Simulation summary

NaLi3C4 (space group Pmm2) / MACE-MPA-0+D3(BJ) (machine-learned potential) / mixing enthalpy with respect to Immm LiC and Immm NaC 45.66 meV per atom